- Th2Se5 [Pbcn]: r²SCAN shifted to the HSE06 gap real part of the complex refractive index at 589 nm 2.23
- Sr6NiPd [P-31c]: r2SCAN (Vxx − Vyy)/Vzz at the Sr site 0.24, electric field gradient Vzz at Ni -0.04 ×10²¹ V/m², (Vxx − Vyy)/Vzz at the Ni site 0.00
- wurtzite cadmium selenide [P63mc], Cr at the Cd position (Cr_{Cd}): DD-RSH-CAM ZPL (e⁻ capture at q = +1) 1.87 eV, relaxation energy E_rel (electron capture, initial charge +1) 0.44 eV, mean energy of the phonons coupled to electron capture by a center of charge +1 23 meV, emission peak energy for radiative electron capture in charge state +1 1.43 eV, emission bandwidth at 300 K for electron capture by a center of charge +1 0.37 eV
- La2Hf2O5Te2 [I4/mmm]: r²SCAN+rVV10 and r²SCAN electron-polaron mass m_pol 0.76 m₀
- CoIrGe [Pnma]: r2SCAN Ir NQCC (absolute value) 149 MHz, highest Ir NQR frequency 74.8 MHz
- KScO2 [R-3m], Fe on Sc's site: r²SCAN with HSE06 band edges (2-/1-) defect level below the bottom of the conduction band 0.13 eV
- rhombohedral LAO, Mg–Sr complex (Mg_{Al}–Sr_{La}): HSE06 (remark: the host may rearrange around Mg_Al–Sr_La(+2); a level of Mg_Al–Sr_La may be missing; shallow levels aren't counted) upper limit of the stable charge-state range 2 e
- AuSnTe4 [P2/m]: r²SCAN+rVV10 electric field gradient Vzz at Au 21.2 ×10²¹ V/m², (Vxx − Vyy)/Vzz at the Au site 0.49, Au NQCC (absolute value) 281 MHz, highest Au NQR frequency 146 MHz
- LaCoSi [P4/nmm]: r²SCAN with spin–orbit coupling magnetocrystalline anisotropy energy per unit volume 0.14 MJ/m³, anisotropy energy E_ani 0.053 meV per magnetic atom
- LaNiAuAl5 [Imm2], 197Au Mössbauer parameters: r2SCAN QS(Au) 0.48 mm/s, electric field gradient Vzz at Au 4.49 ×10²¹ V/m², (Vxx − Vyy)/Vzz at the Au site 0.14
- skutterudite EuRu4P12: r²SCAN+U magnon bandwidth 2.4 meV
- Cs3HgI3 [R-3]: r²SCAN+rVV10 Hg NQCC (absolute value) 12.7 MHz, highest Hg NQR frequency 6.34 MHz
- Sr2Ni3AuSb4 [P-4m2]: r2SCAN Au NQCC (absolute value) 50.4 MHz, highest Au NQR frequency 25.2 MHz
- TiVPt2 [P4/mmm]: r2SCAN magnetization 0.14 T, spin polarization P at the Fermi energy 4 %
- MoCr2Ir5 [Fmm2]: r²SCAN with spin–orbit coupling magnetocrystalline anisotropy energy per unit volume 0.20 MJ/m³, anisotropy energy E_ani 0.071 meV per magnetic atom
- Ba6PdAg [R-3]: r2SCAN spin polarization P at the Fermi energy -13 %
- AgCdInSe3 [Cm]: GW (G₀W₀@HSE06) calculated band gap Eg 1.2 eV
- MgAu2Al [P63/mmc]: r2SCAN Au NQCC (absolute value) 97.8 MHz, highest Au NQR frequency 48.9 MHz
- Ba4Zr3O10 [I4/mmm], Ba-on-Zr antisite (Ba_{Zr}), at (0, 0, 0.14), Wyckoff 4e, for the growth condition that minimizes the defect's E_f: r²SCAN with HSE06 band edges (remark: further charges may be stable) formation energy (EF = Eg/2) 2.74 eV
- Ni2W(CN)8 [I4/mcm], at 300 K: r2SCAN κL 4.5 W/(m K), isotopically pure lattice thermal conductivity 4.5 W/(m K), κ_lat (grain size 100 nm) 3.1 W/(m K), thermal diffusivity due to phonons 3.2 mm²/s, heat-capacity-weighted phonon–phonon linewidth in per cent of frequency 0.92
- YPtGe [Pnma]: r2SCAN electric field gradient Vzz at Pt 15.2 ×10²¹ V/m², (Vxx − Vyy)/Vzz at the Pt site 0.29
- CsMnGa2(PO4)3·2H2O [C2/c]: r²SCAN with spin–orbit coupling magnetocrystalline anisotropy energy per unit volume 0.0087 MJ/m³, anisotropy energy E_ani 0.016 meV per magnetic atom
- Pnma PtSi(100) on F-43m SiC(111)B: r²SCAN+rVV10 with HSE06 band edges (remark: this method failed a lab check: a barrier's change between two metals on one substrate) Schottky barrier Φn 0.95 eV, Schottky barrier Φp 1.27 eV
- MgAuGa5 [P4/mmm]: r2SCAN Au NQCC (absolute value) 86.3 MHz, highest Au NQR frequency 43.2 MHz
- BaSr2CaSb2O [I4mm]: r²SCAN+rVV10 and r²SCAN m* (hole polaron) 0.48 m₀
- CaNiN (calcium nickel nitride) [P42/mmc]: r2SCAN Ni NQCC (absolute value) 10.2 MHz, highest Ni NQR frequency 5.10 MHz, electric field gradient Vzz at N -1.58 ×10²¹ V/m², (Vxx − Vyy)/Vzz at the N site 0.58, N NQCC (absolute value) 0.781 MHz, highest N NQR frequency 0.699 MHz
- NaCu(SO4)F [C2/c]: r2SCAN 1D u_rms(Na) at 0 K 0.089 angstrom, 1D u_rms(Cu) at 0 K 0.045 angstrom, 1D u_rms(S) at 0 K 0.043 angstrom, 1D u_rms(O) at 0 K 0.063 angstrom, 1D u_rms(F) at 0 K 0.064 angstrom
- pyrochlore Ca2Ir2O7: r2SCAN Ir NQCC (absolute value) 405 MHz, highest Ir NQR frequency 203 MHz
- Ba3PdBi [P21/m]: r²SCAN+rVV10 formation energy per atom -0.8 eV atom⁻¹
- Ba2PtAu [P21/m], 197Au Mössbauer spectrum: r2SCAN QS(Au) 1.88 mm/s, electric field gradient Vzz at Au 17.4 ×10²¹ V/m², (Vxx − Vyy)/Vzz at the Au site 0.33
- Cu2BeSiTe4 [I-42m], Si-on-Be antisite (Si_{Be}): HSE06 (1+/2+) defect level above the top of the valence band 0.07 eV, (1+/2+) defect level below the bottom of the conduction band 0.75 eV, (0/1+) defect level above the top of the valence band 0.27 eV, (0/1+) defect level below the bottom of the conduction band 0.54 eV
- Mn6FeRu [Cmmm]: r²SCAN with spin–orbit coupling m_orb(Fe) for M ∥ b 0.048 Bohr magnetons, m_orb(Ru) for M ∥ b 0.004 Bohr magnetons, orbital moment of Fe for c-axis magnetisation 0.048 Bohr magnetons, orbital moment of Ru for c-axis magnetisation 0.005 Bohr magnetons